crystal; space group; case; method; remark; ΔEf [eV]
Ti3Ni2Si3; Cmcm; neutral Ni vacancy, 48-atom cell, from the pure elements; r2SCAN; -; 1.86
HfMnF6; Fm-3m; neutral manganese monovacancy, pure-element reservoirs, 32-atom supercell; r2SCAN+rVV10; doubtful: it includes the strain energy of another functional's geometry; 8.07